{"formula": "ordered In0.875Al0.125", "sg": "P-6m2", "xc": "HISS+SOC", "calculated band-gap energy [eV]": 0.00}
{"formula": "Ce3GaN", "sg": "Pm-3m", "xc": "hybrid DFT (HSE06)", "calculated band-gap energy [eV]": 0.00}